Simulation summary

r2SCAN+rVV10 run on a-SiO2 with a surface Si-CH3 concentration of 4.1 × 10¹⁴ cm⁻², etch step (*O)2Si(CH3)2 + HF(g) → (*O)SiF(CH3)2 + *OH (HF breaking the Si-O back bond), at the Si that starts bonded to O at 1.64, O at 1.65, C at 1.84 and C at 1.85 Å, whose 1.65 Å bond breaks, 1.45 nm² cell (remark: one patch of a glass that a learned potential made; one site of one small amorphous model) finished: Si-F distance at the transition state (a bond that the reaction forms) = 2.02 Å, O-H distance at the transition state (a bond that the reaction forms) = 1.10 Å, scissile F–H bond length in the transition structure = 1.26 Å, scissile Si–O bond length in the transition structure = 1.85 Å, lower bound on the imaginary frequency of the transition state = 461 1/cm
r2SCAN+rVV10 run on H-covered Si(111) with one adatom bound to each topmost Si, etch step (*Si)3Si• + COF2(g) → (*Si)3SiF + COF(g) (the dangling bond taking F from COF2), 1.15 nm² cell finished: Si-F distance at the transition state (a bond that the reaction forms) = 2.10 Å, scissile F–C bond length in the transition structure = 1.53 Å, lower bound on the imaginary frequency of the transition state = 640 1/cm